| crystal | symmetry | method | volume [Å³ per atom] |
|---|---|---|---|
| LiInI4O12 | P-1 | r²SCAN+D3(BJ) | 14.9 |